- low-density amorphous InGaZnO₄ (5.53 g/cm³), H atom (neighbours Zn at 1.60 Å (which has 2 O), In at 2.01 Å (5 O); nearest O at 2.81 and 2.82 Å) at an O vacancy holding one H (charge 0; as H on metal; the missing O was bonded to 2 In, 1 Ga and 1 Zn; nearest metals Zn at 1.6 Å, In at 2.1 Å, In at 2.7 Å, Ga at 3.2 Å and Zn at 3.5 Å): HSE06 on r2SCAN geometries (remark: not checked against measurements; a learned potential made the glass; this form is never the stable one in HSE06) isotropic hyperfine constant A_iso of ¹H 190 MHz, ¹H A-tensor principal value (smallest by absolute value) 185 MHz, intermediate-magnitude principal value of the ¹H hyperfine tensor 186 MHz, principal hyperfine parameter Aii of ¹H (largest in magnitude) 199 MHz